Na2Se5 (C2/m), +1.5% shear strain between [001] and [010] / LDA+SOC / computed min. direct gap 0.680 eV
PtTl2F6 (P-3m1) / BEEF-vdW / computed min. direct gap 2.322 eV